Calculated properties

| Formula | Case | Method | Remark | Result |
|---|---|---|---|---|
| Ge–H oxidation reaction between the germanium model cluster Ge(GeH3)2F-H and H2O2 in water | 3 further explicit waters, etchant at 1 mol/L, multistep oxidation | LC-ωPBE-D3(BJ)/SMD//B3LYP-D4 | this method missed its lab check; the change with temperature is unreliable; ωB97M-V's barriers for Ge and SiGe are far above those from measured etch rates | log10 of the reaction rate per bond in 1/s from the Eyring equation at 80 °C with 1 M etchant -12.9 |
| HF attack on a SiHF2-GeH3 cluster representing SiGe with Si–Ge bond rupture in aqueous medium | 3 further explicit waters, etchant at 1 mol/L, associative path | LC-ωPBE-D3(BJ)/SMD//B3LYP-D4 | this method missed its lab check; the change with temperature is unreliable; ωB97M-V's barriers for Ge and SiGe are far above those from measured etch rates | log10 of the reaction rate per bond in 1/s from the Eyring equation at 80 °C with 1 M etchant -0.7 |
| the aqueous cleavage of the Sc-O bond of Sc(OH)2(H2O)-OSc(OH)2(H2O) (a cluster model of Sc2O3) by water | 3 further explicit waters, in pure water, hydrolysis | PBE0-D3(BJ)/SMD//B3LYP-D4 | this method missed its lab check; the change with temperature is unreliable; the metal has fewer neighbors than in many solids, so may react far more easily than its film; the metal may hold too few waters; ωB97M-V's barriers on metals are below measured ones; forms with a further bridge, which can be much lower, were left out | log10 k (Eyring, per bond, k in s⁻¹, 80 °C, pure water) 7.6; log10 k (Eyring, per bond, k in s⁻¹, 160 °C, pure water) 8.4 |
| Si-O acid hydrolysis step in wet etching of Zr silicate with aqueous H3O⁺ (cluster model Si(OH)3-OZr(OH)3) | 3 further explicit waters, etchant at 1 mol/L, associative path | ωB97M-V/C-PCM//B3LYP-D4 | this method missed its lab check; the change with temperature is unreliable; the metal has fewer neighbors than in many solids, so may react far more easily than its film; the metal may hold too few waters; forms with a further bridge, which can be much lower, were left out | log10 of the reaction rate per bond in 1/s from the Eyring equation at 80 °C with 1 M etchant 1.1; log10 of the reaction rate per bond in 1/s from the Eyring equation at 160 °C with 1 M etchant 3.1 |
| the aqueous cleavage of the Si-O bond of Si(OH)3-OSiH3 (a cluster model of SiO2) by OH⁻ | 1 further explicit water, etchant at 1 mol/L, associative path | ωB97M-V/C-PCM//B3LYP-D4 | this method missed its lab check; the change with temperature is unreliable; with so few waters the separated reactants lie too high, so the etchant seems too reactive | log10 of the reaction rate per bond in 1/s from the Eyring equation at 80 °C with 1 M etchant 6.5 |
| aqueous cleavage of the Si-H bond of Si(SiH3)(PH2)(OH)-H (a cluster model of silicon with phosphorus) by HF | 3 further explicit waters, etchant at 1 mol/L, associative path | DLPNO-CCSD(T)/CBS//B3LYP-D4 plus ωB97M-V/SMD solvation | this method missed its lab check; the change with temperature is unreliable | log10 of the reaction rate per bond in 1/s from the Eyring equation at 80 °C with 1 M etchant 0.4 |
| Si–Ge bond oxidation in SiH2(OH)-GeH3 (SiGe model cluster) by aqueous HO2⁻ | 3 further explicit waters, etchant at 1 mol/L, multistep oxidation | LC-ωPBE-D3(BJ)/SMD//B3LYP-D4 | this method missed its lab check; the change with temperature is unreliable; ωB97M-V's barriers for Ge and SiGe are far above those from measured etch rates | log10 of the reaction rate per bond in 1/s from the Eyring equation at 80 °C with 1 M etchant 5.0 |
| the aqueous cleavage of the Zr-O bond of ZrF3-OZr(OH)3 (a cluster model of ZrO2) by OH⁻ | 3 further explicit waters, etchant at 1 mol/L, hydrolysis | r2SCAN-D4/SMD//B3LYP-D4 | this method missed its lab check; the change with temperature is unreliable; the metal has fewer neighbors than in many solids, so may react far more easily than its film; the metal may hold too few waters; ωB97M-V's barriers on metals are below measured ones; forms with a further bridge, which can be much lower, were left out | log10 of the reaction rate per bond in 1/s from the Eyring equation at 80 °C with 1 M etchant 4.1 |
| Si nitride Si-N bond cleavage by HF + H3O⁺ (Si(NH2)3-NHSi(NH2)3 cluster, water as solvent) | 3 further explicit waters, etchant at 1 mol/L, its parts already together, associative path | LC-ωPBE-D3(BJ)/SMD//B3LYP-D4 | this method missed its lab check; the change with temperature is unreliable; probably overstates the barrier, as another protonated group would leave first; ωB97M-V's Si-N barriers are far below those from measured etch rates | log10 of the pseudo-first-order Eyring rate constant per bond in s⁻¹ at 80 °C and 1 mol/L preassociated etchant 4.6 |
| the aqueous cleavage of the Zr-O bond of Zr(OH)2F-OZr(OH)3 (a cluster model of ZrO2) by water | 3 further explicit waters, in pure water, hydrolysis | PBE0-D3(BJ)/SMD//B3LYP-D4 | this method missed its lab check; the change with temperature is unreliable; the metal has fewer neighbors than in many solids, so may react far more easily than its film; the metal may hold too few waters; ωB97M-V's barriers on metals are below measured ones; forms with a further bridge, which can be much lower, were left out | log10 k (Eyring, per bond, k in s⁻¹, 80 °C, pure water) 5.9; log10 k (Eyring, per bond, k in s⁻¹, 160 °C, pure water) 7.0 |
| Si–H cleavage reaction of SiHF2-H with OH⁻ in water | 3 further explicit waters, etchant at 1 mol/L, associative path | ωB97M-V/C-PCM//B3LYP-D4 | this method missed its lab check; the change with temperature is unreliable; another path, with a much lower barrier, may be taken instead | log10 of the reaction rate per bond in 1/s from the Eyring equation at 80 °C with 1 M etchant 1.4 |
| rupture of the Si–O bond of Si(OSiH3)F2-OSiH3 (a molecular model of SiO2) by H2PO4⁻-assisted water attack in aqueous medium | 3 further explicit waters, etchant at 1 mol/L, associative path | PBE0-D3(BJ)/SMD//B3LYP-D4 | this method missed its lab check; the change with temperature is unreliable | log10 of the reaction rate per bond in 1/s from the Eyring equation at 80 °C with 1 M etchant 4.6; log10 of the reaction rate per bond in 1/s from the Eyring equation at 160 °C with 1 M etchant 4.3 |
| cleavage of the Si–Si bond in the Si cluster model SiH2(OH)-SiH3 by HF in water | 3 further explicit waters, etchant at 1 mol/L, associative path | PBE0-D3(BJ)/SMD//B3LYP-D4 | this method missed its lab check; the change with temperature is unreliable | log10 of the reaction rate per bond in 1/s from the Eyring equation at 80 °C with 1 M etchant -0.9 |
| the aqueous oxidation of the Si-Si bond of SiH3-SiH3 (a cluster model of silicon) by H2O2 with HCl | 3 further explicit waters, etchant at 1 mol/L, its parts already together, one-step oxidation | ωB97M-V/C-PCM//B3LYP-D4 | this method missed its lab check; the change with temperature is unreliable | log10 of the pseudo-first-order Eyring rate constant per bond in s⁻¹ at 80 °C and 1 mol/L preassociated etchant -9.3 |
| cleavage of the silicon–chlorine bond by aqueous F⁻ on a halogen-etched silicon surface modeled as a SiH(SiH3)2–Cl cluster | 3 further explicit waters, etchant at 1 mol/L, associative path | ωB97M-V/C-PCM//B3LYP-D4 | this method missed its lab check; the change with temperature is unreliable; rough, as its top isn't a saddle | log10 of the reaction rate per bond in 1/s from the Eyring equation at 80 °C with 1 M etchant 5.9 |
| aqueous cleavage of the Si-N bond of Si(OPO(OH)2)(OH)2-NHSiH3 (a cluster model of nitride in phosphoric acid) by acid hydrolysis with H3O⁺ | 3 further explicit waters, etchant at 1 mol/L, associative path | r2SCAN-D4/SMD//B3LYP-D4 | this method missed its lab check; the change with temperature is unreliable; ωB97M-V's Si-N barriers are far below those from measured etch rates | log10 of the reaction rate per bond in 1/s from the Eyring equation at 80 °C with 1 M etchant 8.3; log10 of the reaction rate per bond in 1/s from the Eyring equation at 160 °C with 1 M etchant 7.1 |
| the aqueous cleavage of the Si-O bond of Si(OH)F2-OSiH3 (a cluster model of SiO2) by F⁻ | no further explicit waters, etchant at 1 mol/L, associative path | PBE0-D3(BJ)/SMD//B3LYP-D4 | this method missed its lab check; the change with temperature is unreliable; with so few waters the separated reactants lie too high, so the etchant seems too reactive | log10 of the reaction rate per bond in 1/s from the Eyring equation at 80 °C with 1 M etchant -0.2 |
| aqueous-phase Ge–Si bond scission in the SiGe cluster model Ge(SiH3)(OH)2-SiH3 by HF in the presence of acetic acid | 3 further explicit waters, etchant at 1 mol/L, its parts already together, associative path | ωB97M-V/C-PCM//B3LYP-D4 | this method missed its lab check; the change with temperature is unreliable; ωB97M-V's barriers for Ge and SiGe are far above those from measured etch rates | log10 of the pseudo-first-order Eyring rate constant per bond in s⁻¹ at 80 °C and 1 mol/L preassociated etchant -11.5 |
| Si–O scission in Si(OH)3-OH by H2PO4⁻(aq) | 3 further explicit waters, etchant at 1 mol/L, associative path | PBE0-D3(BJ)/SMD//B3LYP-D4 | this method missed its lab check; the change with temperature is unreliable | log10 of the reaction rate per bond in 1/s from the Eyring equation at 80 °C with 1 M etchant 3.1; log10 of the reaction rate per bond in 1/s from the Eyring equation at 160 °C with 1 M etchant 3.2 |
| the aqueous oxidation of the Si-H bond of Si(OSiH3)(SiH3)(OH)-H (a cluster model of silicon with oxygen) by HO2⁻ | 3 further explicit waters, etchant at 1 mol/L, multistep oxidation | r2SCAN-D4/SMD//B3LYP-D4 | this method missed its lab check; the change with temperature is unreliable | log10 of the reaction rate per bond in 1/s from the Eyring equation at 80 °C with 1 M etchant 7.0 |
| the aqueous cleavage of the Si-Si bond of Si(SiH3)2(OH)-SiH3 (a cluster model of silicon) by HF2⁻ | 1 further explicit water, etchant at 1 mol/L, associative path | LC-ωPBE-D3(BJ)/SMD//B3LYP-D4 | this method missed its lab check; the change with temperature is unreliable; rough, as its top isn't a saddle; with so few waters the separated reactants lie too high, so the etchant seems too reactive | log10 of the reaction rate per bond in 1/s from the Eyring equation at 80 °C with 1 M etchant -3.1 |
| aqueous etch step in which H2O, aided by H3PO4, breaks the Si-N bond of Si(OH)-NH at one corner of the silicon nitride model cage Si4(NH)6 with H on the other corners | 3 further explicit waters, etchant at 1 mol/L, associative path | PBE0-D3(BJ)/SMD//B3LYP-D4 | this method missed its lab check; the change with temperature is unreliable; ωB97M-V's Si-N barriers are far below those from measured etch rates | log10 of the reaction rate per bond in 1/s from the Eyring equation at 80 °C with 1 M etchant 4.7; log10 of the reaction rate per bond in 1/s from the Eyring equation at 160 °C with 1 M etchant 6.2 |
| the aqueous cleavage of the Si-O bond of Si(OH)F2-OSiH3 (a cluster model of SiO2) by water (helped by NH4⁺) | 3 further explicit waters, etchant at 1 mol/L, associative path | r2SCAN-D4/SMD//B3LYP-D4 | this method missed its lab check; the change with temperature is unreliable | log10 of the reaction rate per bond in 1/s from the Eyring equation at 80 °C with 1 M etchant 4.6 |
| aqueous oxidation of the Si-H bond of Si(OSiH3)3-H (a cluster model of silicon's native oxide) by H2O2 with H3O⁺ | 3 further explicit waters, etchant at 1 mol/L, its parts already together, multistep oxidation | LC-ωPBE-D3(BJ)/SMD//B3LYP-D4 | this method missed its lab check; the change with temperature is unreliable | log10 of the pseudo-first-order Eyring rate constant per bond in s⁻¹ at 80 °C and 1 mol/L preassociated etchant -8.4 |
| aqueous cleavage of the Si-C bond of Si(OH)3-CH2OH (a cluster model of a low-k film, as made or after a plasma) by F⁻ | 3 further explicit waters, etchant at 1 mol/L, associative path | ωB97M-V/C-PCM//B3LYP-D4 | this method missed its lab check; the change with temperature is unreliable | log10 of the reaction rate per bond in 1/s from the Eyring equation at 80 °C with 1 M etchant -7.8 |
| Ge–Cl bond cleavage in Ge(OH)3-Cl by HF in aqueous solution | 3 further explicit waters, etchant at 1 mol/L, associative path | ωB97M-V/C-PCM//B3LYP-D4 | this method missed its lab check; the change with temperature is unreliable | log10 of the reaction rate per bond in 1/s from the Eyring equation at 80 °C with 1 M etchant 6.0 |
| aqueous cleavage of the Si-O bond of Si(OPO(OH)2)(OSiH3)2-OSiH3 (a cluster model of SiO2) by HF | 3 further explicit waters, etchant at 1 mol/L, associative path | r2SCAN-D4/SMD//B3LYP-D4 | this method missed its lab check; the change with temperature is unreliable | log10 of the reaction rate per bond in 1/s from the Eyring equation at 80 °C with 1 M etchant 8.0 |
| aqueous reaction Si(OH)2NH(SiH2NH)2 (ring cluster model of silicon nitride) + H3O⁺ with acid hydrolysis of the Si–N bond at Si(OH)2-NH | 3 further explicit waters, etchant at 1 mol/L, associative path | r2SCAN-D4/SMD//B3LYP-D4 | this method missed its lab check; the change with temperature is unreliable; ωB97M-V's Si-N barriers are far below those from measured etch rates | log10 of the reaction rate per bond in 1/s from the Eyring equation at 80 °C with 1 M etchant 5.4; log10 of the reaction rate per bond in 1/s from the Eyring equation at 160 °C with 1 M etchant 4.6 |
| the aqueous cleavage of the Si-Si bond of SiH2(OH)-Si(SiH3)2GeH3 (a cluster model of SiGe) by water | 3 further explicit waters, in pure water, direct path with no adduct | LC-ωPBE-D3(BJ)/SMD//B3LYP-D4 | this method missed its lab check; the change with temperature is unreliable | log10 k (Eyring, per bond, k in s⁻¹, 80 °C, pure water) -1.7; log10 k (Eyring, per bond, k in s⁻¹, 160 °C, pure water) -0.6 |
| Si–N bond cleavage in Si(NH2)F2-NH2 (silicon nitride cluster model) via acid hydrolysis with aqueous H3O⁺ | 3 further explicit waters, etchant at 1 mol/L, associative path | ωB97M-V/C-PCM//B3LYP-D4 | this method missed its lab check; the change with temperature is unreliable; another path, with a much lower barrier, may be taken instead; ωB97M-V's Si-N barriers are far below those from measured etch rates | log10 of the reaction rate per bond in 1/s from the Eyring equation at 80 °C with 1 M etchant 2.9; log10 of the reaction rate per bond in 1/s from the Eyring equation at 160 °C with 1 M etchant 4.9 |
| aqueous-phase attack of the OH⁻ ion that cleaves the Si–N bond of Si(NH2)3-NH2 (a cluster representing silicon nitride) | 3 further explicit waters, etchant at 1 mol/L, associative path | r2SCAN-D4/SMD//B3LYP-D4 | this method missed its lab check; the change with temperature is unreliable; ωB97M-V's Si-N barriers are far below those from measured etch rates | log10 of the reaction rate per bond in 1/s from the Eyring equation at 80 °C with 1 M etchant 1.3 |
| aqueous oxidation of the Si-Si bond of SiH(GeH3)2-SiH3 (a cluster model of SiGe) by HO2⁻ | 3 further explicit waters, etchant at 1 mol/L, multistep oxidation | LC-ωPBE-D3(BJ)/SMD//B3LYP-D4 | this method missed its lab check; the change with temperature is unreliable | log10 of the reaction rate per bond in 1/s from the Eyring equation at 80 °C with 1 M etchant -1.0 |